PBEsol on rescaled r²SCAN geometries gives the Ta_Cu–P_Cu defect pair in cubic Cu in No. 225 (108-site supercell, pair separation 3.59 Å, lattice-site separation 3.57 Å, 4 common host neighbors) (remark: the same calculation in r2SCAN missed its lab check on indium's pairs in Cu and Ag) a binding energy (positive if they attract) of -0.136 eV.
PBEsol on rescaled r²SCAN geometries predicts that interstitial H paired with Ru substituting for Mo in cubic Mo in No. 229 (3.61 Å pair in a 108-site cell, 1 host atom common to both first shells, H–Mo coordination number 4) (remark: not checked against measurements) has a binding energy (positive if they attract) of -0.002 eV.